Simulation summary

| Formula | Case | Theory | Remark | ΔΔE_ads vs. clean surface (positive = weaker binding) [eV] |
|---|---|---|---|---|
| CH3O adsorbed on Rh(111) precovered with 1.9 acac per nm² | 1.57 nm² cell, acac: acetylacetonate | optB88-vdW//rev-vdW-DF2 | the same calculation in rev-vdW-DF2 missed its lab check on clean surfaces; the clean surface's cell may differ in width | -0.07 |
| CH3 adsorbed on Ru(0001) precovered with 1.3 dmpd per nm² | 1.59 nm² cell, dmpd: 2,4-dimethylpentadienyl | RPBE//rev-vdW-DF2 | the same calculation in rev-vdW-DF2 missed its lab check on clean surfaces; the clean surface's cell may differ in width | 0.18 |
| CHOH on Cp-precovered Mo(321) (2.4 Cp/nm²) | 1.67 nm² cell | r²SCAN+rVV10//rev-vdW-DF2 | the same calculation in rev-vdW-DF2 missed its lab check on clean surfaces; the layer has a lower arrangement that the search missed; the clean surface's cell may differ in width | -0.07 |